Simulation summary

BiPt2O4 (I41/a) by r²SCAN -> reflectance (450 nm) 21 %, reflectance (550 nm) 19 %, reflectance (633 nm) 21 %, reflectance (650 nm) 20 %